DFT results

Ni2GaSeS2 (P1) by HSE06 -> calculated VBM–CBM gap 1.23 eV
TlSb(AsO4)2 (P-3) by HSE06 -> calculated VBM–CBM gap 3.56 eV
LiCuIn2S4 (I-4) by HSE06 -> calculated VBM–CBM gap 2.00 eV
CdSiN2 (I-42d) by GW (G0W0 from r²SCAN) -> calculated VBM–CBM gap 3.27 eV
Ti4Cr2C3As3 (C2/c) by r2SCAN -> calculated VBM–CBM gap 0.00 eV
LiLaGeO4 (Pbcn) by r2SCAN -> calculated VBM–CBM gap 5.12 eV
MgZrTi2N (P4/mmm) by r2SCAN -> calculated VBM–CBM gap 0.00 eV
Ag2HgSiTeSe3 (Cm) by HSE06 -> calculated VBM–CBM gap 0.80 eV
Ni3Pd2Pt3 (Pmmm) by HSE06 -> calculated VBM–CBM gap 0.00 eV
Na2AgRhF8 (Cmmm) by HSE06 -> calculated VBM–CBM gap 2.05 eV
Cs2HgCl2F2 (I4/mmm) by HSE06 -> calculated VBM–CBM gap 3.70 eV
CuMnP2S6 (C2) by r²SCAN+rVV10 -> calculated VBM–CBM gap 0.22 eV
Rb3Tb3ZrS8 (R-3m) by HSE06 (remark: 4f levels left out) -> calculated VBM–CBM gap 2.72 eV
SrCa2As2 (P-3m1) by GW (G0W0 from r²SCAN) -> calculated VBM–CBM gap 2.67 eV
Fe2AsP (Pmc21) by r2SCAN -> calculated VBM–CBM gap 0.00 eV
C12H8O4Pb (C2/c) by HSE06 -> calculated VBM–CBM gap 2.75 eV